With LDA, we obtain for MnFe2Pd3 (space group P4/mmm) (+3% shear strain between [001] and [100]) a magnetic moment of 1.73 Bohr magnetons per atom. With GGA-PBEsol, we obtain for Co4Fe5Pd (space group P4/mmm) ((001) biaxial strain, ε∥ = +1%, ε⊥ = 0) a magnetic moment of 2.11 Bohr magnetons per atom. With r²SCAN, we obtain for Fe2MnNi9 (space group P-3m1) (+1.5% isotropic strain within the (0001) plane) a magnetic moment of 1.35 Bohr magnetons per atom. With GGA-PBE, we obtain for FeGeSc (space group P-62m) (-1.6% axial strain in the [0001] direction) a magnetic moment of 0.58 Bohr magnetons per atom.